DFT results

formula & symmetry & case & method & Seebeck coefficient at 900 K (doping 1e+18 per cm³) [μV/K] & Seebeck coefficient at 900 K (doping 1e+19 per cm³) [μV/K] & Seebeck coefficient at 900 K (doping 1e+20 per cm³) [μV/K] & Seebeck coefficient at 900 K (doping 1e+21 per cm³) [μV/K] \\
\hline
Ag$_{2}$P$_{2}$Si & I$\bar{4}$2d, #122 & holes & HSE06 with spin–orbit coupling & 274 & 305 & 158 & 105 \\